{"formula": "scission of Al(CH3)Br* into AlBr* and CH3* on Al-terminated ZrAl3 (110) in the D0₂₃ (ZrAl3-type) structure", "xc": "RPBE//rev-vdW-DF2", "activation barrier from the adsorbed reactant [eV]": 0.44}
{"formula": "N2H4(ads) → NH2NH(ads) + H(ads) on Ir(111) at a PF3 precoverage of 2.9 nm⁻²", "case": "slab area 1.03 × 10⁻¹⁴ cm² per cell", "xc": "optB88-vdW//rev-vdW-DF2", "remark": "the same calculation in rev-vdW-DF2 missed its lab check on clean surfaces' barriers", "activation barrier from the adsorbed reactant [eV]": 0.83, "reverse activation barrier from the separately adsorbed products [eV]": 0.99, "energy of the transition state less that on the clean surface, both relative to the gas [eV]": -0.02}
{"formula": "the reaction CH3CH(CH3)NH* → CH3CH(CH3)N* + H* on Al-terminated NiAl(100)", "xc": "r2SCAN+rVV10//rev-vdW-DF2", "remark": "the same calculation in rev-vdW-DF2 missed its lab check", "activation barrier from the adsorbed reactant [eV]": 1.32}
{"formula": "reaction cyclo[CH(Si)CHCHCHCH]* → (Cp)* + Si* on Si-terminated HfSi(210) (axes b < c < a)", "xc": "RPBE//rev-vdW-DF2", "remark": "the barrier may be too low, as DFT didn't follow the whole path", "activation barrier from the adsorbed reactant [eV]": 0.19}